Relaxed structures from a DFT study of the reaction O-TiBr3* + H2O → O-TiBr2(OH)* + HBr (co-reactant's ligand exchange; following O-H* + TiBr4 → O-TiBr3* + HBr; the grafted Ti is bonded to one O and one OH of the surface) on hydroxylated anatase TiO2(001), with 4.7 terminal OH per nm²

They can include metastable forms and reference structures, such as a clean host or a free molecule. Learned potentials proposed many of the starting structures, and made any amorphous part.

A slab (Br2H12O79Ti37), relaxed in r2SCAN+rVV10 with the first 63 atoms held:
130
Lattice="11.3252 0 0 0 11.3252 0 0 0 30" pbc="T T F"
H 8.209 0.358 6
H 1.219 0.565 6.51
H 5.074 3.08 6.616
O 7.602 0.597 6.709
H 11.316 2.146 6.725
O 0.296 0.587 6.818
O 3.492 0.589 6.821
H 3.692 1.567 6.768
H 7.426 2.144 6.76
O 11.254 3.138 6.787
O 4.137 3.077 6.883
O 7.269 3.125 6.881
O 0.017 5.879 7.621
O 3.733 5.895 7.627
O 7.56 5.909 7.598
O 11.28 9.149 7.622
O 3.805 9.166 7.598
O 7.571 9.197 7.658
Ti 11.31 4.165 8.206
Ti 3.755 10.856 8.22
Ti 7.536 10.867 8.233
Ti 3.772 4.221 8.28
Ti 7.527 4.213 8.252
Ti 11.322 10.812 8.269
Ti -0.001 7.499 8.414
Ti 3.772 7.538 8.405
Ti 7.549 7.511 8.417
O 5.666 11.151 8.643
O 1.909 3.917 8.657
O 9.411 4.004 8.693
O 9.453 11.131 8.65
O 5.644 4.198 8.778
O 5.663 7.532 8.775
O 9.434 7.519 8.785
O 1.884 7.566 8.78
O 1.871 10.9 8.752
O 3.765 3.738 10.233
O 7.541 3.722 10.218
O 11.323 3.737 10.187
O 7.551 11.246 10.197
O 11.315 11.25 10.237
O 3.781 11.277 10.204
O 3.774 7.502 10.328
O 7.546 7.479 10.333
O 11.324 7.494 10.337
Ti 1.874 3.714 10.639
Ti 9.431 3.734 10.633
Ti 5.655 11.305 10.639
Ti 9.438 11.298 10.65
Ti 5.659 3.75 10.664
Ti 1.887 7.501 10.727
Ti 5.658 7.518 10.728
Ti 9.437 7.509 10.728
Ti 1.89 11.271 10.658
O 1.876 1.839 11.058
O 5.665 1.846 11.059
O 9.434 1.844 11.06
O 1.883 5.615 11.093
O 5.657 5.631 11.125
O 9.435 5.617 11.103
O 1.894 9.389 11.119
O 5.66 9.404 11.093
O 9.427 9.398 11.096
O 1.931 11.286 12.634
O 5.66 11.296 12.632
O 9.405 11.294 12.625
O 1.883 3.716 12.672
O 5.661 3.735 12.69
O 9.432 3.722 12.68
O 1.868 7.502 12.701
O 5.648 7.523 12.684
O 9.442 7.514 12.69
Ti 1.888 9.399 13.036
Ti 5.658 9.421 13.028
Ti 9.423 9.409 13.025
Ti 1.932 1.835 13.084
Ti 9.419 1.849 13.092
Ti 5.679 1.865 13.085
Ti 1.863 5.582 13.125
Ti 5.649 5.619 13.131
Ti 9.424 5.589 13.12
O 3.772 9.39 13.434
O 7.54 9.391 13.424
O 11.321 9.478 13.412
O 0.012 1.811 13.504
O 3.803 1.833 13.518
O 7.547 1.825 13.523
O 11.312 5.632 13.54
O 3.746 5.619 13.568
O 7.539 5.625 13.554
O 1.929 1.562 15.019
O 9.43 1.629 15.037
O 5.658 9.416 14.986
O 9.431 9.439 14.97
O 1.88 9.462 14.989
O 5.681 1.677 15.071
O 1.841 5.764 15.109
O 9.439 5.815 15.073
O 5.639 5.916 15.055
Ti 3.769 9.393 15.347
Ti 7.546 9.398 15.345
Ti 11.316 9.506 15.315
Ti 0.027 1.531 15.423
Ti 3.807 1.392 15.505
Ti 7.558 1.416 15.524
Ti 3.757 6.055 15.536
Ti 7.533 6.07 15.541
Ti 11.295 6.077 15.531
O 11.317 7.766 16.005
O 3.713 7.76 16.125
O 7.574 7.788 16.141
O 3.802 11.056 16.125
O 7.558 11.073 16.117
O 11.285 11.14 16.069
O 0.085 3.036 16.42
O 7.485 5.044 16.949
O 3.77 2.461 16.985
O 7.617 2.471 17.019
H 3.918 4.032 17.013
H 7.487 4.053 17.048
O 3.805 5.026 16.991
O 11.168 5.385 17.306
H 3.202 2.161 17.725
H 8.208 2.328 17.775
H 11.132 6.085 17.97
Ti 0.396 3.528 18.154
H 2.531 4.839 18.235
Br 1.233 1.289 18.774
O 1.82 4.4 18.75
Br 9.774 3.554 19.553

A slab (Br2H12O79Ti37), relaxed in r2SCAN+rVV10 with the first 63 atoms held:
130
Lattice="11.3252 0 0 0 11.3252 0 0 0 30" pbc="T T F"
H 8.209 0.358 6
H 1.219 0.565 6.51
H 5.074 3.08 6.616
O 7.602 0.597 6.709
H 11.316 2.146 6.725
O 0.296 0.587 6.818
O 3.492 0.589 6.821
H 3.692 1.567 6.768
H 7.426 2.144 6.76
O 11.254 3.138 6.788
O 4.137 3.077 6.883
O 7.269 3.125 6.881
O 0.017 5.879 7.621
O 3.733 5.895 7.627
O 7.56 5.909 7.598
O 11.28 9.149 7.622
O 3.805 9.166 7.598
O 7.571 9.197 7.658
Ti 11.31 4.165 8.206
Ti 3.755 10.856 8.22
Ti 7.536 10.867 8.233
Ti 3.772 4.221 8.28
Ti 7.527 4.213 8.252
Ti 11.322 10.812 8.269
Ti -0.001 7.499 8.414
Ti 3.772 7.538 8.405
Ti 7.549 7.511 8.417
O 9.453 11.131 8.65
O 5.666 11.151 8.643
O 1.91 3.917 8.657
O 9.411 4.004 8.693
O 5.644 4.198 8.778
O 5.663 7.532 8.775
O 9.434 7.519 8.785
O 1.884 7.566 8.78
O 1.871 10.9 8.752
O 3.765 3.738 10.233
O 7.541 3.722 10.218
O 11.323 3.737 10.187
O 7.551 11.246 10.197
O 11.315 11.25 10.237
O 3.781 11.277 10.204
O 3.774 7.502 10.328
O 7.546 7.479 10.333
O 11.324 7.494 10.337
Ti 1.874 3.714 10.639
Ti 9.431 3.734 10.633
Ti 5.655 11.305 10.639
Ti 9.438 11.298 10.65
Ti 5.659 3.75 10.664
Ti 1.887 7.501 10.727
Ti 5.658 7.518 10.728
Ti 9.437 7.51 10.728
Ti 1.89 11.271 10.658
O 1.876 1.839 11.058
O 5.665 1.846 11.06
O 9.434 1.844 11.06
O 1.883 5.615 11.093
O 5.657 5.632 11.125
O 9.435 5.617 11.103
O 1.894 9.389 11.119
O 5.66 9.404 11.093
O 9.427 9.398 11.096
O 1.924 11.286 12.636
O 5.645 11.293 12.626
O 9.41 11.297 12.624
O 1.884 3.726 12.67
O 5.66 3.738 12.691
O 9.43 3.728 12.679
O 1.875 7.501 12.699
O 5.662 7.52 12.691
O 9.437 7.517 12.691
Ti 1.888 9.402 13.036
Ti 5.659 9.418 13.028
Ti 9.423 9.412 13.026
Ti 1.915 1.837 13.085
Ti 9.405 1.848 13.099
Ti 5.659 1.853 13.089
Ti 1.874 5.584 13.125
Ti 5.665 5.608 13.127
Ti 9.433 5.587 13.113
O 3.773 9.398 13.433
O 7.54 9.444 13.425
O 11.32 9.491 13.408
O 0.007 1.835 13.509
O 3.781 1.849 13.509
O 7.535 1.841 13.522
O 11.317 5.651 13.534
O 3.767 5.639 13.578
O 7.548 5.648 13.551
O 1.914 1.555 15.021
O 5.642 1.577 15.031
O 9.43 1.6 15.022
O 1.881 9.414 14.987
O 5.657 9.359 14.986
O 9.431 9.403 14.971
O 1.852 5.737 15.111
O 5.677 5.797 15.102
O 9.439 5.776 15.084
Ti 3.77 9.357 15.344
Ti 7.545 9.404 15.346
Ti 11.316 9.504 15.31
Ti 0.01 1.546 15.431
Ti 3.79 1.353 15.496
Ti 7.544 1.4 15.519
Ti 3.767 6.012 15.546
Ti 7.546 6.048 15.544
Ti 11.306 6.07 15.523
O 11.323 7.753 15.994
O 11.29 11.134 16.05
O 3.733 7.712 16.123
O 7.59 7.727 16.111
O 3.776 11.011 16.12
O 7.54 11.015 16.141
O 0.05 3.072 16.405
O 7.509 2.446 16.908
O 3.766 2.411 16.986
H 7.493 3.437 17.03
H 3.923 3.983 17.016
O 3.804 4.977 17.002
O 7.617 5.003 17.051
O 11.178 5.424 17.317
H 3.189 2.127 17.722
H 8.288 5.103 17.745
H 11.27 6.127 17.971
Ti 0.357 3.549 18.152
H 2.546 4.781 18.189
O 1.825 4.362 18.712
Br 1.074 1.285 18.78
Br 9.783 3.812 19.602

A slab (Br2H12O79Ti37), relaxed in r2SCAN+rVV10 with the first 63 atoms held:
130
Lattice="11.3252 0 0 0 11.3252 0 0 0 30" pbc="T T F"
H 8.209 0.358 6
H 1.219 0.565 6.51
H 5.074 3.081 6.616
O 7.602 0.597 6.709
H 11.316 2.146 6.725
O 0.296 0.587 6.818
O 3.492 0.589 6.821
H 3.692 1.567 6.768
H 7.426 2.144 6.76
O 11.254 3.138 6.788
O 4.137 3.077 6.883
O 7.269 3.125 6.881
O 0.017 5.879 7.621
O 3.733 5.895 7.627
O 7.56 5.909 7.598
O 11.28 9.149 7.622
O 3.805 9.166 7.598
O 7.571 9.197 7.658
Ti 11.31 4.165 8.206
Ti 3.755 10.856 8.22
Ti 7.536 10.867 8.233
Ti 3.772 4.221 8.28
Ti 7.527 4.213 8.252
Ti 11.322 10.812 8.269
Ti -0.001 7.499 8.414
Ti 3.772 7.538 8.405
Ti 7.549 7.511 8.417
O 9.453 11.131 8.65
O 5.666 11.151 8.643
O 1.91 3.917 8.657
O 9.411 4.004 8.693
O 5.645 4.198 8.778
O 5.663 7.532 8.775
O 9.435 7.519 8.785
O 1.884 7.566 8.781
O 1.871 10.9 8.752
O 3.765 3.738 10.233
O 7.541 3.722 10.218
O 11.323 3.737 10.187
O 7.551 11.246 10.197
O 11.315 11.25 10.237
O 3.781 11.277 10.204
O 3.774 7.502 10.328
O 7.546 7.479 10.333
O 11.324 7.494 10.337
Ti 1.874 3.714 10.639
Ti 9.431 3.734 10.633
Ti 5.655 11.305 10.639
Ti 9.438 11.298 10.65
Ti 5.659 3.75 10.664
Ti 1.887 7.501 10.727
Ti 5.658 7.518 10.728
Ti 9.437 7.51 10.728
Ti 1.89 11.271 10.658
O 1.877 1.839 11.058
O 5.665 1.846 11.06
O 9.434 1.844 11.06
O 1.883 5.615 11.093
O 5.657 5.632 11.125
O 9.435 5.617 11.103
O 1.894 9.389 11.119
O 5.66 9.404 11.093
O 9.427 9.398 11.096
O 1.931 3.726 12.649
O 5.655 11.284 12.612
O 5.66 3.725 12.695
O 9.378 3.727 12.657
O 1.896 7.497 12.688
O 5.655 7.531 12.691
O 9.417 7.507 12.689
O 1.844 11.292 12.67
O 9.477 11.298 12.65
Ti 5.653 9.415 13.044
Ti 5.664 1.826 13.088
Ti 1.869 1.862 13.098
Ti 9.449 1.86 13.106
Ti 1.965 5.601 13.074
Ti 5.651 5.597 13.099
Ti 9.349 5.592 13.068
Ti 1.826 9.415 13.063
Ti 9.487 9.417 13.053
O 11.311 5.581 13.438
O 3.753 9.421 13.45
O 7.56 9.452 13.445
O 3.763 1.799 13.504
O 7.553 1.811 13.521
O 0.003 1.923 13.508
O 3.795 5.653 13.521
O 7.52 5.679 13.498
O 11.318 9.347 13.457
O 5.65 1.49 14.992
O 1.904 5.702 15.025
O 9.38 5.654 15.044
O 1.846 9.331 15.031
O 5.658 9.42 15
O 9.464 9.357 15.024
O 1.903 1.829 15.102
O 9.437 1.79 15.08
O 5.671 5.777 15.08
Ti 11.322 5.687 15.273
Ti 3.754 9.384 15.343
Ti 7.558 9.422 15.333
Ti 3.763 1.415 15.47
Ti 7.541 1.436 15.5
Ti 7.539 6.047 15.508
Ti 11.318 9.183 15.516
Ti 11.317 1.739 15.569
Ti 3.778 6.025 15.55
O 11.293 7.4 15.876
O 0.012 11.235 15.917
O 11.323 3.92 16.024
O 3.775 7.729 16.113
O 7.541 7.718 16.071
O 3.698 11.062 16.072
O 7.607 11.059 16.102
O 4.117 2.507 16.914
O 7.318 2.49 16.906
H 7.453 3.471 17.031
H 11.313 3.778 16.982
O 3.76 5.056 17.021
H 3.806 4.06 17.067
O 7.527 5.056 17.077
H 5.042 2.456 17.211
O 11.306 1.823 17.42
O 11.324 9.424 17.456
H 6.934 5.359 17.775
Ti 0.003 0.08 17.88
H 11.314 8.682 18.065
Br 1.979 11.301 19.173
Br 9.378 11.269 19.212

A slab (Br2H12O79Ti37), relaxed in r2SCAN+rVV10 with the first 63 atoms held:
130
Lattice="11.3252 0 0 0 11.3252 0 0 0 30" pbc="T T F"
H 8.209 0.358 6
H 1.219 0.565 6.51
H 5.074 3.08 6.616
O 7.602 0.597 6.709
H 11.316 2.146 6.725
O 0.296 0.587 6.818
O 3.492 0.589 6.821
H 3.692 1.567 6.768
H 7.426 2.144 6.76
O 11.254 3.138 6.787
O 4.137 3.077 6.883
O 7.269 3.125 6.881
O 0.017 5.879 7.621
O 3.733 5.895 7.627
O 7.56 5.909 7.598
O 11.28 9.149 7.622
O 3.805 9.166 7.598
O 7.571 9.197 7.658
Ti 11.31 4.165 8.206
Ti 3.755 10.856 8.22
Ti 7.536 10.867 8.233
Ti 3.772 4.221 8.28
Ti 7.527 4.213 8.252
Ti 11.322 10.812 8.269
Ti -0.001 7.499 8.414
Ti 3.772 7.538 8.405
Ti 7.549 7.511 8.417
O 5.666 11.151 8.643
O 1.909 3.917 8.657
O 9.411 4.004 8.693
O 9.453 11.131 8.65
O 5.644 4.198 8.778
O 5.663 7.532 8.775
O 9.434 7.519 8.785
O 1.884 7.566 8.78
O 1.871 10.9 8.752
O 3.765 3.738 10.233
O 7.541 3.722 10.218
O 11.323 3.737 10.187
O 7.551 11.246 10.197
O 11.315 11.25 10.237
O 3.781 11.277 10.204
O 3.774 7.502 10.328
O 7.546 7.479 10.333
O 11.324 7.494 10.337
Ti 1.874 3.714 10.639
Ti 9.431 3.734 10.633
Ti 5.655 11.305 10.639
Ti 9.438 11.298 10.65
Ti 5.659 3.75 10.664
Ti 1.887 7.501 10.727
Ti 5.658 7.518 10.728
Ti 9.437 7.509 10.728
Ti 1.89 11.271 10.658
O 1.876 1.839 11.058
O 5.665 1.846 11.059
O 9.434 1.844 11.06
O 1.883 5.615 11.093
O 5.657 5.631 11.125
O 9.435 5.617 11.103
O 1.894 9.389 11.119
O 5.66 9.404 11.093
O 9.427 9.398 11.096
O 1.925 11.286 12.637
O 5.645 11.293 12.626
O 9.409 11.297 12.624
O 1.885 3.726 12.671
O 5.66 3.738 12.691
O 9.43 3.728 12.68
O 1.876 7.501 12.699
O 5.662 7.519 12.691
O 9.435 7.516 12.691
Ti 1.888 9.402 13.036
Ti 5.659 9.418 13.028
Ti 9.423 9.412 13.025
Ti 1.916 1.838 13.085
Ti 9.406 1.848 13.099
Ti 5.66 1.853 13.089
Ti 1.873 5.584 13.125
Ti 5.664 5.608 13.127
Ti 9.433 5.587 13.114
O 3.773 9.397 13.433
O 7.54 9.443 13.425
O 11.32 9.491 13.407
O 0.007 1.834 13.509
O 3.781 1.849 13.509
O 7.535 1.841 13.522
O 11.318 5.651 13.534
O 3.767 5.639 13.578
O 7.549 5.647 13.551
O 1.915 1.557 15.022
O 5.643 1.579 15.031
O 9.43 1.603 15.022
O 1.881 9.415 14.987
O 5.657 9.359 14.986
O 9.431 9.403 14.97
O 1.853 5.739 15.111
O 5.677 5.799 15.102
O 9.44 5.778 15.085
Ti 3.77 9.358 15.345
Ti 7.545 9.404 15.346
Ti 11.316 9.505 15.308
Ti 0.011 1.55 15.431
Ti 3.791 1.354 15.496
Ti 7.544 1.4 15.519
Ti 3.767 6.013 15.546
Ti 7.546 6.049 15.543
Ti 11.306 6.071 15.524
O 11.323 7.754 15.994
O 11.288 11.136 16.046
O 3.733 7.713 16.124
O 7.59 7.728 16.112
O 3.777 11.012 16.12
O 7.54 11.016 16.14
O 0.049 3.082 16.398
O 7.507 2.446 16.908
O 3.768 2.412 16.986
H 7.49 3.437 17.03
H 3.925 3.984 17.015
O 3.805 4.978 17.002
O 7.616 5.004 17.05
O 11.178 5.429 17.319
H 3.188 2.131 17.72
H 8.288 5.101 17.743
H 11.272 6.131 17.974
Ti 0.355 3.552 18.147
H 2.546 4.779 18.187
O 1.825 4.358 18.709
Br 1.067 1.282 18.764
Br 9.781 3.811 19.598
